tetragonal ZnBe3Se4 (I-42m, no. 121) was studied in r²SCAN with spin-orbit coupling, where its split-off energy Δ_0 at the VBM in r²SCAN equals 0.411 eV, its valence-band-edge spin splitting calculated with r²SCAN equals 0.000 meV, its r2SCAN k-linear spin-splitting coefficient at the VBM equals 0.00 eV Å, its r2SCAN Rashba fraction of the VBM spin texture equals 0.00 % and its conduction-band-edge spin splitting calculated with r²SCAN equals 0.000 meV.
B3 beryllium telluride was studied in r²SCAN with spin-orbit coupling, where its split-off energy Δ_0 at the VBM in r²SCAN equals 0.928 eV, its valence-band-edge spin splitting calculated with r²SCAN equals 0.000 meV, its conduction-band-edge spin splitting calculated with r²SCAN equals 0.000 meV, its r2SCAN k-linear spin-splitting coefficient at the CBM equals 0.01 eV Å and its Rashba character of the spin texture around the conduction band minimum in r²SCAN equals 0.00 %.